Calculations on Ce2 N3 Ru1 (Immm, orthorhombic) with phonons alone in r2SCAN, at 300 K yield an electron mean free path λ at 300 K (r2SCAN) of 7.2 nm. Calculations on NaPd2 (Fd-3m) with phonons alone in r2SCAN, at 300 K yield an electron mean free path λ at 300 K (r2SCAN) of 13.5 nm. With phonons alone in r2SCAN, at 300 K, we obtain for Ti2CdC MAX phase an electron mean free path λ at 300 K (r2SCAN) of 9.4 nm. Calculations on In1 Li1 Mg1 Sn1 (P4mm, tetragonal) with phonons alone in r2SCAN, at 300 K yield an electron mean free path λ at 300 K (r2SCAN) of 13.2 nm.